r2SCAN+rVV10 gives a Zn substitutional on Nb in NbLaBa2O6 (space group #12) (1 in 4) (remark: doubtful) a computed widest gap near the Fermi level of 3.209 eV.

In experiments on undoped MgTiO3 (R-3), the band gap is 3.7 eV (298 K). optB86b-vdW gives a Ga substitutional on Ti in lithium niobate-type magnesium metatitanate (1 in 8) a computed widest gap near the Fermi level of 3.292 eV and a computed gap between filled and empty levels of 0.000 eV.

As measured, undoped LiNbO3 (R3c) has a band gap of 4.0 eV (approximate). DFT-r2SCAN predicts that a Ta substitutional on Li in ilmenite-type LN (space group #148) (1 in 8) has a computed widest gap near the Fermi level of 2.864 eV and a computed gap between filled and empty levels of 0.765 eV.

PBE0 predicts that a Ni substitutional on Pt in pyrite-type platinum diphosphide (space group #205) (1 in 8) has a computed widest gap near the Fermi level of 1.701 eV and a computed gap between filled and empty levels of 1.701 eV.